Q: What does harmonic transition-state theory on RPBE//rev-vdW-DF2 give for the reaction SiBr3N(CH3)2* → SiBr2N(CH3)2* + Br* on Si-terminated HfSi(210) (axes b < c < a) (remark: the saddle is mainly another motion than the bond's breaking)?
A: The log10 of the fraction of gas-phase collisions with the surface that lead to reaction at 300 °C is -11.9.

Q: What does r2SCAN give for SrF<sub>2</sub> in Fm-3m (fluorite structure, uniaxial tension along [100], all other stress components relaxed)?
A: The frequency of the softest non-translational phonon mode in a small supercell under 10% tensile strain (negative values denote imaginary modes) is 2.61 THz and the frequency of the softest non-translational phonon mode in a small supercell under 15% tensile strain (negative values denote imaginary modes) is 0.98 THz.

Task: estimate the r2SCAN molecular dynamics result for one impact of a neutral 25 eV Ar atom on α-quartz SiO<sub>2</sub>(0001) bearing 9.7 nm⁻² geminal silanols, OH-to-F exchanged at 9.7 nm⁻² (normal incidence, aimed 0.1 Å from the highest Si atom, on a line passing 0.91 Å from an F 1.3 Å above the top and 0.10 Å from an Si at the top, slab at 0 K, depths below the host's highest atom, negative above it) (remark: one trajectory, not a mean).
Answer: projectile–nearest-atom separation at 1.2 fs 3.25 Å, projectile–nearest-atom separation at 7.1 fs 2.64 Å, projectile–nearest-atom separation at 13 fs 2.06 Å, projectile–nearest-atom separation at 20.4 fs 1.67 Å, projectile–nearest-atom separation at 29.8 fs 1.93 Å and projectile–nearest-atom separation at 44.2 fs 2.00 Å

Task: estimate the transition-state theory on rev-vdW-DF2//r2SCAN+rVV10 result for the ligand transfer Cl* + HCOOH → HCOO* + HCl, which hands HCOO to the added Co atom (originally bonded to 4 Cl) on CoCl2(10-14) with one added CoCl2 unit (1.49 nm² cell) (remark: r2SCAN+rVV10 missed its lab check on barriers; a lower path may exist; the products lie above the transition state; the saddle may be that of another motion).
Answer: log10 of the pseudo-first-order rate constant in s⁻¹ per free site, from the gas at 1 Torr and 250 °C 1.7, log10 of the pseudo-first-order rate constant in s⁻¹ per free site, from the gas at 1 Torr and 350 °C 1.7, log10(k/s⁻¹) from the adsorbed state at 150 °C 1.8, log10(k/s⁻¹) from the adsorbed state at 250 °C 4.1 and log10(k/s⁻¹) from the adsorbed state at 350 °C 5.6

Task: estimate the r2SCAN result for an O atom (bonded to 1 In, 2 Ga and 1 Zn; to 1 In, 1 Ga and 1 Zn without the defect; 3.75 Å from the defect) at interstitial H (charge -1; as a hydroxyl; nearest metals Ga at 2.6 Å, Ga at 2.6 Å, Ga at 2.8 Å, Ga at 3.4 Å and Zn at 3.4 Å) in amorphous In-Ga-Zn-O (In:Ga:Zn = 2:3:1) (remark: not checked against measurements; a learned potential made the glass; it may ionize in a larger cell; metals trap two of the electrons, and in HSE06 such forms are almost never as stable as charge +1; without the cell's charged background, about 0.2 eV higher per unit of positive charge; with the core hole its sign may differ).
Answer: O 1s binding energy shift without final-state effects, relative to the O average in the defect-free film 0.30 eV and ΔE<sub>B</sub>(O 1s, initial state) with respect to the same site in the defect-free cell 0.47 eV

Task: estimate the ωB97X-D3(BJ) result for the protolytic elimination of CH<sub>3</sub>CHCH<sub>2</sub> from Rh(CH<sub>2</sub>CHCH<sub>2</sub>)(CO)<sub>2</sub> + PH<sub>3</sub> to form Rh(PH<sub>2</sub>)(CO)<sub>2</sub> in the gas phase.
Answer: relative entropy ΔS of the singlet TS in step 1 of 2 at 298 K and 1 bar (separated reactants as zero) -155.4 J/(mol K) and ΔZPE‡ relative to separated reactants (singlet path, step 1 of 2) 4.3 kJ/mol

Task: estimate the HSE06+D3(BJ)//r2SCAN+rVV10 result for the Mn_n cluster (n = 6) adsorbed on a 1T-phase HfS<sub>2</sub> monolayer (no chemical reaction with the support) (remark: the same calculation in r2SCAN+rVV10 missed its lab check; the flat form isn't level).
Answer: heaped or upright form energy, taken relative to the flat-lying form -0.36 eV

Task: estimate the HSE06 on r2SCAN geometries result for an In atom (bonded to 6 O at 2.07 to 2.57 Å) in amorphous InZnO_x (In/Zn = 2/1) (pristine, quenched model 4) (remark: such values missed their lab check, which had only other elements; a learned potential made the glass; the sign means little, as η is near 1).
Answer: quadrupole coupling constant C_Q of ¹¹⁵In 180 MHz

Q: What does r2SCAN give for an O atom (bonded to 1 Ga and 2 Zn; 3.57 Å from the defect) at interstitial H (charge -1; as H on metal; nearest metals Zn at 1.7 Å, Zn at 2.0 Å, Zn at 2.4 Å, Zn at 2.5 Å and Zn at 2.9 Å) in amorphous GaZnO_x (Ga/Zn = 1/5) (remark: not checked against measurements; a learned potential made the glass; usually not the lowest form at this charge; without the cell's charged background, about 0.2 eV higher per unit of positive charge; with the core hole its sign may differ)?
A: The O 1s binding energy shift without final-state effects, relative to the O average in the defect-free film is -0.27 eV and the ΔE<sub>B</sub>(O 1s, initial state) with respect to the same site in the defect-free cell is 0.11 eV.

Task: estimate the PBEsol ΔSCF on r2SCAN+rVV10 geometries result for a surface Cu atom (bonded to 9 Cu, and to C of the adsorbate; 0.1 Å above the adsorbate-free surface's top heavy atom; one of 3 alike) beside the adsorbed product of the step AlMe3 → AlMe2* + Me* on clean Cu(111) surface (coverage = 1.14/nm2) (remark: its lab check passed, but had no case like this; the product may have lower forms).
Answer: binding energy of the Cu 2p3/2 photoemission line (zero at the Fermi level, calibrated using one measured line) 932.65 eV and XPS chemical shift of Cu 2p3/2 from the substrate component -0.17 eV

Q: What does binary-encounter-Bethe (BEB) theory on G0W0 levels//ωB97X-D3(BJ) give for gaseous ZrCp2Me2 (name: bis(cyclopentadienyl)dimethylzirconium) (remark: not checked against measurements)?
A: The total electron-impact ionization cross section Q<sub>ion</sub>(70 eV) is 36.7 Å², the total electron-impact ionization cross section Q<sub>ion</sub>(100 eV) is 35.2 Å², the total electron-impact ionization cross section Q<sub>ion</sub>(200 eV) is 27.5 Å², the total electron-impact ionization cross section Q<sub>ion</sub>(500 eV) is 15.9 Å² and the total electron-impact ionization cross section Q<sub>ion</sub>(1000 eV) is 9.58 Å².

Q: What does r2SCAN+rVV10 give for P42/nmc tetragonal HfO<sub>2</sub> containing 12.5% scandium and 6.25% molybdenum on the metal sites (relaxed lattice parameters and positions (zero stress), one Hf<sub>26</sub>Sc<sub>4</sub>Mo<sub>2</sub>O<sub>64</sub> SQS, no configurational averaging) (remark: the tetragonal cell is distorted, and is tetragonal only on average)?
A: The effective CN of Sc is 6.9, the average first-shell bond length of Sc is 2.181 Å, the effective CN of Hf is 6.7, the average first-shell bond length of Hf is 2.136 Å, the effective CN of Mo is 4.5 and the average first-shell bond length of Mo is 1.833 Å.

Q: What does ωB97M-V/SMD//B3LYP-D4 give for the first reaction intermediate for F⁻(aq) cleaving the Si-Si bond of SiH<sub>2</sub>(SiH<sub>3</sub>)-SiH<sub>3</sub> (a silicon cluster model) (2 further explicit waters, etchant at 1 mol/L, associative path; at this point: adduct)?
A: The Wiberg bond index of the Si–Si bond to the leaving group is 0.98, the intrinsic atomic orbital partial charge on the central silicon atom is 0.41 e, the leaving-silicon IAO charge is 0.35 e and the WBI(Si–F, new bond) is 0.25.

Q: What does PBEsol give for polar orthorhombic (Pca21) ZrO2 with Ca on 3.12% of the cation sites and W on 3.12% of the cation sites (stress-free, one quasi-random Zr30CaWO64 cell, single domain, axis 1 the long one and 3 along the polarization as counted from fluorite) (remark: not checked against measurements)?
A: The elastic constant C<sub>44</sub> is 79 GPa, the elastic constant C<sub>55</sub> is 80 GPa and the elastic constant C<sub>66</sub> is 115 GPa.

Q: What does rev-vdW-DF2 give for a single Pd adatom on the uncovered anatase TiO<sub>2</sub>(101) surface (remark: the same calculation in r2SCAN+rVV10 missed its lab check on metal adatoms)?
A: The adsorption energy referenced to the isolated gas-phase atom (negative if bound) is -1.833 eV.

Task: estimate the HSE06 on r2SCAN geometries result for the recoil ejection of Br from the surface of initially bare Ge(100), with buckled dimers (p(2×2)), then modified (added HBr: 0.8 per nm²) (kick along the outward normal to the Br atom, which has 1 Br-Ge bond to the surface and is outermost, 1.28 nm² cell at 0 K) (remark: the same calculation in r2SCAN missed its lab check on differences between elements' cohesive energies).
Answer: unrelaxed removal energy of neutral Br (all atoms fixed) 3.27 eV